Computed values

[DFT-r2SCAN] Al1 Mg1 O5 P1 (No. 14): principal EFG component V_zz at the Mg site = 0.67 ×10²¹ V/m², EFG asymmetry (Mg) = 0.17, absolute value of eQV_zz/h at the magnesium nucleus = 3.21 MHz, highest Mg NQR frequency = 0.958 MHz, principal EFG component V_zz at the Al site = 1.60 ×10²¹ V/m², EFG asymmetry (Al) = 0.28
[r2SCAN+rVV10] C16H13BrO2 (No. 9): principal EFG component V_zz at the Br site = 77.1 ×10²¹ V/m², EFG asymmetry (Br) = 0.18, absolute value of eQV_zz/h at the bromine nucleus = 575 MHz, highest Br NQR frequency = 289 MHz
[DFT-r2SCAN] C1 Cl2 N2 Pb1 Sr1 (No. 8): principal EFG component V_zz at the C site = -4.08 ×10²¹ V/m², EFG asymmetry (C) = 0.02
[r2SCAN+rVV10] Sb4Te2Se (R-3m): principal EFG component V_zz at the Se site = 2.44 ×10²¹ V/m², EFG asymmetry (Se) = 0.00
[DFT-r2SCAN] Na3 S6 Sb1 Sc2 (No. 12): principal EFG component V_zz at the Sc site = 0.47 ×10²¹ V/m², EFG asymmetry (Sc) = 0.05, absolute value of eQV_zz/h at the scandium nucleus = 2.48 MHz, highest Sc NQR frequency = 0.531 MHz, principal EFG component V_zz at the Sb site = -2.46 ×10²¹ V/m², EFG asymmetry (Sb) = 0.10
[r2SCAN+rVV10] Ga2 Se1 Te2 (No. 9): principal EFG component V_zz at the Se site = -21.1 ×10²¹ V/m², EFG asymmetry (Se) = 0.13
[r2SCAN+rVV10] chromium diselenide (No. 160): principal EFG component V_zz at the Cr site = -4.29 ×10²¹ V/m², EFG asymmetry (Cr) = 0.72, absolute value of eQV_zz/h at the chromium nucleus = 15.6 MHz, highest Cr NQR frequency = 8.43 MHz
[DFT-r2SCAN] Y4GeCSb (Cmcm): principal EFG component V_zz at the Sb site = -10.1 ×10²¹ V/m², EFG asymmetry (Sb) = 0.12, absolute value of eQV_zz/h at the antimony nucleus = 133 MHz, highest Sb NQR frequency = 39.6 MHz
[DFT-r2SCAN] Co1 N1 Pt1 Sr2 (No. 123): principal EFG component V_zz at the Sr site = -10.3 ×10²¹ V/m², EFG asymmetry (Sr) = 0.78, absolute value of eQV_zz/h at the strontium nucleus = 75.8 MHz, highest Sr NQR frequency = 12.0 MHz, principal EFG component V_zz at the Co site = -0.11 ×10²¹ V/m², EFG asymmetry (Co) = 0.19
[DFT-r2SCAN] Ga3 Pd1 (No. 62): principal EFG component V_zz at the Pd site = 2.33 ×10²¹ V/m², EFG asymmetry (Pd) = 0.01, absolute value of eQV_zz/h at the palladium nucleus = 37.1 MHz, highest Pd NQR frequency = 11.1 MHz
[r2SCAN+rVV10] Br9 Ta1 Te1 (No. 11): principal EFG component V_zz at the Ta site = 2.96 ×10²¹ V/m², EFG asymmetry (Ta) = 0.18, absolute value of eQV_zz/h at the tantalum nucleus = 227 MHz, highest Ta NQR frequency = 48.5 MHz, principal EFG component V_zz at the Te site = -11.7 ×10²¹ V/m², EFG asymmetry (Te) = 0.00
[r2SCAN+rVV10] Sb1 Sc2 Te1 (No. 194): principal EFG component V_zz at the Sc site = -0.73 ×10²¹ V/m², EFG asymmetry (Sc) = 0.00, absolute value of eQV_zz/h at the scandium nucleus = 3.89 MHz, highest Sc NQR frequency = 0.834 MHz, principal EFG component V_zz at the Sb site = 3.04 ×10²¹ V/m², EFG asymmetry (Sb) = 0.00